First-principles data

* CsCl (space group P63/mmc): PBE+D3 energy per atom referenced to the CsCl-type structure 84.34 meV per atom